Calculated properties

## Al1 Pd1 Pt1 Zr1 in #216
r2SCAN meta-GGA results
Pd–Al nearest-neighbor distance: 2.79 Å
Zr–Pd nearest-neighbor distance: 2.79 Å
Zr–Pt nearest-neighbor distance: 2.79 Å

## RbV2(PO4)3 in C2
r²SCAN+U results
P–O nearest-neighbor distance: 1.51 Å
V–O nearest-neighbor distance: 1.85 Å
Rb–O nearest-neighbor distance: 2.83 Å

## Pd5InAl in P4/mmm
r2SCAN meta-GGA results
Pd–Al nearest-neighbor distance: 2.50 Å
Pd–In nearest-neighbor distance: 2.82 Å
Pd–Pd nearest-neighbor distance: 2.82 Å

## Cu4 Sb4 Sr3 in #71
r2SCAN meta-GGA results
Cu–Cu nearest-neighbor distance: 2.52 Å
Cu–Sb nearest-neighbor distance: 2.68 Å
Sr–Sb nearest-neighbor distance: 3.17 Å

## Fe2 P1 Se3 in #6
r2SCAN meta-GGA results
Fe–P nearest-neighbor distance: 2.23 Å
Fe–Se nearest-neighbor distance: 2.33 Å
P–Se nearest-neighbor distance: 2.38 Å

## IBr2 in P-1
r²SCAN+rVV10 results
I–Br nearest-neighbor distance: 2.60 Å

## KAgPuCl6 in P-31c
r²SCAN+U results
Pu–Cl nearest-neighbor distance: 2.62 Å
Ag–Cl nearest-neighbor distance: 2.75 Å
K–Cl nearest-neighbor distance: 3.14 Å

## HfFeB4 in Cmmm
r2SCAN meta-GGA results
B–B nearest-neighbor distance: 1.68 Å
Fe–B nearest-neighbor distance: 2.14 Å
Hf–B nearest-neighbor distance: 2.48 Å

## YCu2GaSi in I4mm
r2SCAN meta-GGA results
Cu–Si nearest-neighbor distance: 2.35 Å
Ga–Si nearest-neighbor distance: 2.42 Å
Y–Si nearest-neighbor distance: 3.09 Å

## Au6 Ca1 Zn2 in #191
r2SCAN meta-GGA results
Au–Zn nearest-neighbor distance: 2.63 Å
Ca–Au nearest-neighbor distance: 3.14 Å

## Ag5 Ca6 Sn1 in #71
r2SCAN meta-GGA results
Ca–Ag nearest-neighbor distance: 3.18 Å
Ca–Sn nearest-neighbor distance: 3.22 Å

## Co2 O7 Ta2 in #12
r²SCAN+U results
Ta–O nearest-neighbor distance: 1.84 Å
Co–O nearest-neighbor distance: 2.02 Å

## Np2 S6 Zr1 in #12
r²SCAN+rVV10 results
Zr–S nearest-neighbor distance: 2.55 Å
Np–S nearest-neighbor distance: 2.66 Å

## Cl4 F1 Ta1 in #82
r²SCAN+rVV10 results
Ta–F nearest-neighbor distance: 2.07 Å
Ta–Cl nearest-neighbor distance: 2.25 Å

## CmRhIr in Imma
r2SCAN meta-GGA results
Ir–Ir nearest-neighbor distance: 2.67 Å
Rh–Rh nearest-neighbor distance: 2.67 Å
shortest Cm–Rh bond length: 3.13 Å

## Co1 Fr1 P1 in #12
r²SCAN+rVV10 results
Co–P nearest-neighbor distance: 2.18 Å
Fr–P nearest-neighbor distance: 3.47 Å